Calculated properties

formula  space group  case  method  remark  shortest Fe-Al distance (among the unstrained crystal's neighbours, at the highest stress) [Å]  longest Fe-Al distance (among the unstrained crystal's neighbours, at the highest stress) [Å]  shortest Fe-Fe distance (among the unstrained crystal's neighbours, at the highest stress) [Å]  longest Fe-Fe distance (among the unstrained crystal's neighbours, at the highest stress) [Å]  shortest Al-Al distance (among the unstrained crystal's neighbours, at the highest stress) [Å]  longest Al-Al distance (among the unstrained crystal's neighbours, at the highest stress) [Å]
cubic iron monoaluminide  Pm-3m, #221  under (110)[001] shear, all other stress components relaxed  r2SCAN meta-GGA  a lower, probably false magnetic state was set aside; run without spin, though a magnetic state lies lower at the highest stress; past the first instability in r2SCAN  2.32  2.91  2.76  3.00  2.76  3.00